Computed values

Task: estimate the HSEsol result for the hafnium vanadium oxide HfVO₄ (space group Pmc2₁).
Answer: maximum atom-resolved spin moment 0.771 μ_B

Task: estimate the PBE+U result for the bismuth iron aluminum oxide Bi₂FeAlO₆ (space group R3) (remark: not the ground state).
Answer: maximum atom-resolved spin moment 4.349 μ_B

Task: estimate the r²SCAN result for the bismuth iron nickel oxide Bi₃Fe₂NiO₉ (space group C2/m).
Answer: maximum atom-resolved spin moment 3.960 μ_B

Task: estimate the PBEsol result for NbMoO5 (space group Amm2) (-1% biaxial strain in the (010) plane) (remark: doubtful).
Answer: maximum atom-resolved spin moment 0.524 μ_B